According to r2SCAN meta-GGA, an Ag3Br2Cl2(110) slab (No. 2) (t_film = 9.2 Å) has a surface energy of 0.22 J/m².
At the r²SCAN+rVV10 level, the (010) surface of MnVSb2O8 (Cmmm) (9.8 Å film) shows a D(E) averaged from about 0.2 eV below to about 0.2 eV above EF of 0.184 states/eV per atom, a spin polarization P close to the Fermi level of 99.83 % and a maximum site-projected spin moment of 3.692 μ_B.
At the r²SCAN+rVV10 level, a neutral arsenic antisite on the selenium site (As_Se) in Sn4AsSeS2 (No. 10) (32-site supercell, all Δμ = 0 relative to the elemental phases) shows a formation enthalpy of 0.78 eV.
At the TASK level, a neutral interstitial nitrogen atom (N_i) in Zr5Si2As (No. 69) (supercell size: 32 atoms) shows a D(E) averaged from about 0.4 eV below to about 0.4 eV above EF of 0.614 states/eV per atom.
According to GGA-PBEsol, a ScCu3Ga2(10-10) slab (No. 194) (t_film = 3.6 Å) has a workfunction of 4.33 eV.
At the GGA-PBEsol level, a sulfur atom occupying a tellurium lattice site (S_Te) in GaSiTe4 (No. 82) (site fraction 1/20) shows a substitution energy E_sub of -0.70 eV.
At the GGA-PBEsol level, ordered Ta1.5Nb0.5Mo (No. 123) shows a D(E) averaged from about 0.2 eV below to about 0.2 eV above EF of 0.935 states/eV per atom, a Voigt–Reuss–Hill shear modulus of 67.91 GPa, a VRH Young's modulus of 185.2 GPa, an elastic stiffness coefficient c11 of 349.9 GPa, an elastic stiffness coefficient c12 of 166.6 GPa and an elastic stiffness coefficient c13 of 166.9 GPa.
According to PET-OMat-S (machine-learned potential), AlGa2B3N6 (No. 157) has a vL (polycrystal) of 9.374 km/s, a vt (polycrystal) of 5.241 km/s and a Debye temperature from elastic constants of 846.1 K.
According to optB88-vdW, a copper atom occupying a silver lattice site (Cu_Ag) in La2AgBi (No. 123) (site fraction 1/8) (remark: doubtful: it includes the strain energy of another functional's geometry) has a substitution energy E_sub of 0.43 eV.
At the r2SCAN meta-GGA level, a MnAg3Se4(100) slab (No. 121) (t_film = 14.6 Å) shows a workfunction of 5.75 eV.
According to rVV10, a 2D form of TlGeF2Br (No. 11) (layer number N = 1) (remark: doubtful: differences from other cells or methods may come from unequal k-meshes, smearings or other settings) has a cleavage energy of 0.38 J/m².
According to GGA-PBEsol, Al2B5N7 (No. 160) has a theoretical largest energy gap near the Fermi level of 2.737 eV and a theoretical occupied-unoccupied gap of 2.737 eV.
According to GGA-PBEsol, Cs2Ru4As3P (Amm2) has a bulk modulus of 38 GPa.
According to PET-OMat-S (machine-learned potential), Hf4NiPtSi6 (No. 42) has an enthalpy of formation of -0.66 eV per atom.
According to GGA-PBEsol, Ag2In3Bi (No. 42) has a D(E) averaged from about 0.2 eV below to about 0.2 eV above EF of 0.430 states/eV per atom.
According to HISS, a neutral In interstitial in In3PSb2 (P-3m1) (24-atom cell) has a D(E) averaged from about 0.4 eV below to about 0.4 eV above EF of 0.339 states/eV per atom.